Calculated properties

- MgHf15Si16 (Cm, No. 8): DFT (r2SCAN) formation energy -0.78 eV per atom
- Zr3TaSi2 (Fmm2, No. 42): DFT (r2SCAN) volume 18.4 Å³ per atom
- Mg2PN3 (Cmc21): DFT (r2SCAN) bulk modulus 162 GPa
- Ca35AuN12Te18(01-1) surface (P1, No. 1): r2SCAN+rVV10 (remark: may be polar) surface energy 0.85 J/m²